Simulation summary

DFT (PBE) predicts that Zn2Cd2SiGeS8 [C2/m] has a bulk modulus of 70 GPa. SevenNet-0 (machine-learned potential) gives HfSnSi2O8 [I-4m2] a bulk modulus of 202 GPa. MACE-MPA-0 (machine-learned potential) gives SnZnMgO4 [Pmc2_1] a bulk modulus of 135 GPa. MACE-MPA-0 (machine-learned potential) predicts that FeMnTe2 [P-3m1] has a bulk modulus of 45 GPa. r2SCAN meta-GGA predicts that ZrOTe [P213] has a bulk modulus of 117 GPa. RPBE predicts that zinc-blende cadmium(II) sulfide has a bulk modulus of 48 GPa. Experiment gives CdS (P63mc) a bulk modulus of 59 GPa. PET-MAD-S 1.6 (machine-learned potential) predicts that rorisite (CaFCl) [P4/nmm] has a bulk modulus of 51 GPa. MACE-MPA-0+D3(BJ) (machine-learned potential) predicts that In4TeSe2S [P3m1] has a bulk modulus of 26 GPa. DFT (PBE) gives ordered Al1.5Ga0.5O3 [Cm] a bulk modulus of 177 GPa. DFT (PBEsol) predicts that AlGa3P3Sb [Pmm2] has a bulk modulus of 75 GPa. MACE-MPA-0 (machine-learned potential) gives ordered Sn0.5Si0.5O2 [C222_1] a bulk modulus of 19 GPa. MACE-MPA-0 (machine-learned potential) predicts that NiPt2CoSi2 [R3m] has a bulk modulus of 180 GPa.